DFT results

crystal & space group & case & measured & functional & remark & result \\
\hline
MgHf$_2$O$_5$ & #63 & - & - & PBEsol & - & electron effective mass 0.48 electron masses \\
Mn$_3$B$_4$ (100) surface & #71 & film 4.4 angstroms in thickness & - & SevenNet-l3i5 (machine-learned potential) & - & surface energy 2.67 J/m² \\
Ti2TaNbC4 & R-3m & neutral Ti vacancy, 32-atom cell & - & PBEsol & - & density of states within about 0.4 eV of the Fermi level 0.266 states/eV per atom \\
MoIr$_2$ & #62 & - & - & HSE06 & - & density of states within about 0.4 eV of the Fermi level 0.342 states/eV per atom \\
Cd$_3$Zn$_2$Te$_5$ & #119 & - & - & HSE06 & - & lattice constant a 4.511 Å; lattice constant c 32.16 Å; density 5.614 g/cm³; mean distance to the nearest neighbour 2.743 Å; shortest distance between two atoms 2.689 Å \\
rutile GeO$_2$ & #136 & iridium at the germanium position, substituted fraction x = 1/16 & undoped GeO2 (rutile, P42/mnm): band gap 4.68 eV & HSE06 & doubtful & calculated widest gap near the Fermi level 1.887 eV \\
Al$_7$P$_6$As & #44 & silicon at the aluminum position (site 1 of 4), substituted fraction x = 1/14 & - & PBEsol & doubtful & net spin moment of the cell 0.287 μB; largest spin moment on one atom 0.013 μB \\
LaAlTa2O8 & P2 & - & - & PBEsol & - & formation energy -3.05 eV per atom \\
CaB$_2$S$_4$ & #9 & neutral sulfur vacancy (site 2 of 4), 42-atom host supercell & - & LDA & - & calculated widest gap near the Fermi level 2.244 eV; calculated gap between filled and empty levels 2.244 eV \\
Pb$_5$SSe$_2$Te$_2$ & #71 & neutral selenium-on-lead antisite defect (next to 2 S and 4 Te), 30-atom host supercell & - & HSE06 & - & calculated widest gap near the Fermi level 0.769 eV; calculated gap between filled and empty levels 0.769 eV \\
Co$_3$RhAs$_4$P$_4$ & #1 & - & - & AM05 & doubtful: it includes the strain energy of another functional's geometry & formation energy -0.52 eV per atom \\
HfFe2Ge & Fm-3m & neutral Ge vacancy, 32-atom cell & - & r2SCAN & doubtful: the moment doesn't fit the electron count, so bands are partly filled on this k-mesh & net spin moment of the cell 26.47 μB; largest spin moment on one atom 2.570 μB \\
SrAu$_2$Ga & #194 & platinum at the gold position, substituted fraction x = 1/16 & - & MACE-MPA-0 (machine-learned potential) & - & substitution energy -0.50 eV \\
BeGaAlTe$_4$ & #82 & neutral aluminum-on-gallium antisite defect, pure-element reservoirs, 35-atom supercell & - & HSE06 & - & formation energy -0.34 eV \\
GaSe & #187 & platinum at the selenium position (site 2 of 2), 25% Pt doping & - & rVV10 & - & mean distance from the doped site to its 3 nearest neighbours 2.511 Å; change in volume per atom -5.550 % \\
Na2UTeO7 & Ama2 & Pb substituting for Na (8-fold site), 1 in 8 & - & r2SCAN & doubtful: it includes the strain energy of another functional's geometry & substitution energy 1.66 eV \\
Ag$_3$AuS$_2$ & #15 & neutral silver vacancy (12-fold site), pure-element reservoirs, 24-atom supercell & - & LAK & doubtful: it includes the strain energy of another functional's geometry & formation energy 0.45 eV \\
NbRh$_5$ (100) surface & #65 & film 7.7 angstroms in thickness & - & PBEsol & - & density of states within about 0.2 eV of the Fermi level 1.349 states/eV per atom \\
Mg3Pd2In & P4/mmm & (110) surface, 8.7 Å film & - & r2SCAN+SOC & - & density of states within about 0.2 eV of the Fermi level 0.430 states/eV per atom \\
Sn$_5$SiGe$_4$ & #8 & - & - & SevenNet-0 (machine-learned potential) & - & shear modulus (Hill average) 12.69 GPa; Young's modulus (Hill average) 34.71 GPa; highest zone-centre vibration of the computed cell 321.7 cm⁻¹; energy of mixing from SnGe and SnSi in the Cm structure 1.323 meV/atom; Poisson's ratio (Hill average) 0.367; Vickers hardness (empirical estimate) 1.917 GPa \\
Hf$_3$Ti$_3$C$_2$N$_4$ & #99 & selenium at the nitrogen position (site 3 of 4), substituted fraction x = 1/16 & - & vdW-DF2 & - & density of states within about 0.4 eV of the Fermi level 0.274 states/eV per atom \\
HfZr2Se2Te4 & P1 & - & - & r2SCAN+D3(BJ) & - & lattice constant a 3.915 Å; lattice constant b 6.615 Å; lattice constant c 10.35 Å \\
Pt$_7$In & #225 & cadmium at the indium position, substituted fraction x = 1/8 & - & SevenNet-l3i5 (machine-learned potential) & - & substitution energy 0.66 eV \\
MgHgTe$_2$ (100) surface & #31 & film 11.5 angstroms in thickness & - & LDA & - & ionization energy 5.51 eV \\
Nb$_2$CuC & #194 & - & - & HSE06 & - & calculated band gap 0.00 eV \\
TiRu$_5$Si$_4$ (101) surface & #123 & film 5.8 angstroms in thickness & - & HSE06 & - & density of states within about 0.2 eV of the Fermi level 0.403 states/eV per atom \\
ZrTe$_2$ & #166 & two-dimensional structure, 4L & - & HSEsol+SOC & - & calculated band gap 0.00 eV \\
Sc$_2$MnS$_4$ & #141 & indium at the scandium position, substituted fraction x = 1/8 & - & PBEsol & not the ground state & substitution energy 3.64 eV \\
La$_2$YPt$_4$Ga$_3$ & #21 & - & - & r2SCAN & - & density of states within about 0.4 eV of the Fermi level 0.587 states/eV per atom \\
GaAl$_4$As$_2$Sb$_3$ (100) surface & #119 & film 4.2 angstroms in thickness & - & HSE06 & - & ionization energy 5.41 eV \\
zinc-blende AlAs & F-43m & neutral Al-on-As antisite, 54-atom cell, Al-rich & - & r2SCAN & doubtful & formation energy 2.84 eV \\
Ti$_{10}$Al$_3$Sb$_3$ & #189 & neutral argon interstitial, pure-element reservoirs, 32-atom supercell & - & PET-OMAD-S (machine-learned potential) & - & formation energy 2.68 eV \\